DFT results

According to r2SCAN+rVV10, a single Cu adatom on Au(111) under 1.5% of biaxial compression has a distance to the closest Au atom at the transition state for the easiest surface hop of 2.44 Å, a hTS of the easiest hop (zero at the clean surface's outermost atom) of 1.78 Å, a QTAIM (Bader) charge at the saddle point of the lowest-barrier hop of 0.32 e and a magnitude of the adatom's Hirshfeld spin moment at the transition state of the lowest-barrier hop of 0.00 Bohr magnetons.